First-principles data

reactant-side complex (gas-phase protolysis, Al(CH3)F2 + HF → AlF3 + CH4), 2S+1 = 1 by PW6B95-D3(BJ)//ωB97X-D3(BJ) (remark: not checked against measurements) → H(298 K) − ΣH(free reactants, 298 K) -53.0 kJ/mol
intermediate of the gas-phase silylation Pt(acac)2 + SiH2Cl2 → Pt(SiHCl2)(acac) + Hacac, singlet, whose only reacting bonds are the old Pt-O and the new Pt-Si; Hacac: acetylacetone (enol), acac: acetylacetonate by ωB97M-V//ωB97X-D3(BJ) (remark: not checked against measurements) → H(298 K) − ΣH(free reactants, 298 K) -54.1 kJ/mol
the reactant complex of the gas-phase protolysis ScCp2Cl + N2H4 → Sc(NH2NH)Cp2 + HCl, singlet by r2SCAN-D4//ωB97X-D3(BJ) (remark: not checked against measurements) → H(298 K) − ΣH(free reactants, 298 K) -106.0 kJ/mol
pre-reaction complex of the gas-phase ligand exchange MoBr4 + SiH2I2 → MoBr3I + SiH2BrI, triplet spin state by PW6B95-D3(BJ)//ωB97X-D3(BJ) (remark: not checked against measurements) → H(298 K) − ΣH(free reactants, 298 K) -22.0 kJ/mol
the reactant complex of the gas-phase abstraction V(N(CH3)2)4 + H → V(CH3NCH2)(N(CH3)2)3 + H2, triplet by PBE0-D3(BJ)//ωB97X-D3(BJ) (remark: not checked against measurements) → H(298 K) − ΣH(free reactants, 298 K) -1.9 kJ/mol
reactant complex of the gas-phase protolysis MoHCp(CO)3 + HCOOH → MoH(HCOO)(CO)3 + CpH, 2S+1 = 1 by PW6B95-D3(BJ)//ωB97X-D3(BJ) (remark: not checked against measurements) → H(298 K) − ΣH(free reactants, 298 K) -19.3 kJ/mol
reactant complex of the gas-phase protolysis WH2Cp2 + CH3C(O)OH → WH2(CH3C(O)O)Cp + CpH, 2S+1 = 1 by PW6B95-D3(BJ)//ωB97X-D3(BJ) (remark: not checked against measurements) → H(298 K) − ΣH(free reactants, 298 K) -36.8 kJ/mol
the reactant complex of the gas-phase ligand exchange Rh(CH3)F5 + Al(CH3)3 → Rh(CH3)2F4 + Al(CH3)2F, quartet by PBE0-D3(BJ)//ωB97X-D3(BJ) (remark: not checked against measurements; a species has a lower, rearranged form; a species is a high-lying quartet, not what would really form) → H(298 K) − ΣH(free reactants, 298 K) -376.1 kJ/mol
product complex of the gas-phase abstraction Co(tmeda)Cl2 + NH2 → Co(CH3N(CH2)CH2CH2N(CH3)CH3)Cl2 + NH3, triplet; tmeda: tetramethylethylenediamine by ωB97M-V//ωB97X-D3(BJ) (remark: not checked against measurements; spin-contaminated) → H(298 K) − ΣH(free reactants, 298 K) -127.1 kJ/mol
reactant complex of the gas-phase abstraction Hf(N(CH3)2)3Cp + H → Hf(CH3NCH2)(N(CH3)2)2Cp + H2, doublet state by r2SCAN-D4//ωB97X-D3(BJ) (remark: not checked against measurements) → H(298 K) − ΣH(free reactants, 298 K) -55.6 kJ/mol
reactant complex of the gas-phase oxidative addition Ru(acac)2(CO) + N2H4 → Ru(acac)2(NH2)2(CO), singlet; acac: acetylacetonate by r2SCAN-D4//ωB97X-D3(BJ) (remark: not checked against measurements) → H(298 K) − ΣH(free reactants, 298 K) -143.7 kJ/mol
complex of InH3 with AlH2Cl formed when InH2Cl and AlH3 exchange ligands in the gas phase, 2S+1 = 1 by PW6B95-D3(BJ)//ωB97X-D3(BJ) (remark: not checked against measurements) → H(298 K) − ΣH(free reactants, 298 K) -147.4 kJ/mol
the reactant complex of the gas-phase protolysis Hf(NH2)2Cl2 + NH3 → Hf(NH2)3Cl + HCl, singlet by PW6B95-D3(BJ)//ωB97X-D3(BJ) (remark: not checked against measurements) → H(298 K) − ΣH(free reactants, 298 K) -76.7 kJ/mol
reactant complex of the gas-phase reaction Hf(CH3O)(MeCp)2(CH3) + Si(O)(OSiH3)2 → Hf(OSi(CH3)(OSiH3)2)(CH3O)(MeCp)2, singlet; second reactant: a molecular model of a silanone, which is an Si=O; surface modeled: silica by r2SCAN-D4//ωB97X-D3(BJ) (remark: not checked against measurements) → H(298 K) − ΣH(free reactants, 298 K) -104.8 kJ/mol
complex of Ti(CH3)Cl3 with atomic hydrogen that precedes the gas-phase abstraction yielding Ti(CH2)Cl3 and H2, doublet state by PW6B95-D3(BJ)//ωB97X-D3(BJ) (remark: not checked against measurements) → H(298 K) − ΣH(free reactants, 298 K) -1.0 kJ/mol
product complex of the gas-phase protolysis ScCp2Cl + HBr → ScCp2Br + HCl, 2S+1 = 1 by PW6B95-D3(BJ)//ωB97X-D3(BJ) (remark: not checked against measurements) → H(298 K) − ΣH(free reactants, 298 K) -49.4 kJ/mol
an intermediate of the gas-phase protolysis PtF6 + CH3CH2OH → Pt(CH3CH2O)F5 + HF, triplet, whose only reacting bonds are the old Pt-F and the new H-F by PBE0-D3(BJ)//ωB97X-D3(BJ) (remark: not checked against measurements; strong spin-orbit coupling is left out) → H(298 K) − ΣH(free reactants, 298 K) -42.8 kJ/mol
product complex of the gas-phase protolysis Ta((CH3)3CN)(N(CH3)2)3 + N2H4 → Ta((CH3)3CN)(N(CH3)2)2(NH2NH) + HN(CH3)2, 2S+1 = 1 by PW6B95-D3(BJ)//ωB97X-D3(BJ) (remark: not checked against measurements) → H(298 K) − ΣH(free reactants, 298 K) -68.3 kJ/mol
the reactant complex of the gas-phase ligand exchange Rh(C2H4)2(acac) + AlCl3 → Rh(C2H4)2Cl + Al(acac)Cl2, singlet; acac: acetylacetonate by ωB97M-V//ωB97X-D3(BJ) (remark: not checked against measurements) → H(298 K) − ΣH(free reactants, 298 K) -142.6 kJ/mol
intermediate of the gas-phase protolysis Si(CH3)3(N(CH3)2) + HBr → SiBr(CH3)3 + HN(CH3)2, total spin 0, its only reacting bonds being the reactant-side Si-N and the product-side H-N by PW6B95-D3(BJ)//ωB97X-D3(BJ) (remark: not checked against measurements) → H(298 K) − ΣH(free reactants, 298 K) -60.5 kJ/mol
product-side complex in the gas-phase protolytic ligand exchange IrF6 + PH3 → Ir(PH2)F5 + HF, quartet electronic state by PBE0-D3(BJ)//ωB97X-D3(BJ) (remark: not checked against measurements; strong spin-orbit coupling is left out) → H(298 K) − ΣH(free reactants, 298 K) -120.2 kJ/mol
reactant-side complex (gas-phase protolysis, WO(NH2)F3 + NH3 → WO(NH2)2F2 + HF), 2S+1 = 1 by PBE0-D3(BJ)//ωB97X-D3(BJ) (remark: not checked against measurements) → H(298 K) − ΣH(free reactants, 298 K) -94.1 kJ/mol
the reactant complex of the gas-phase ligand exchange Ir(Me-amd)(CO)2 + Al(CH3)3 → Ir(CH3)(CO)2 + Al(Me-amd)(CH3)2, singlet; Me-amd: N,N'-dimethylacetamidinate by PBE0-D3(BJ)//ωB97X-D3(BJ) (remark: not checked against measurements) → H(298 K) − ΣH(free reactants, 298 K) -84.2 kJ/mol
reactant-complex minimum on the gas-phase potential energy surface for the silylation YCl3 + SiHCl3 → Y(SiCl3)Cl2 + HCl, 2S+1 = 1 by r2SCAN-D4//ωB97X-D3(BJ) (remark: not checked against measurements) → H(298 K) − ΣH(free reactants, 298 K) -56.6 kJ/mol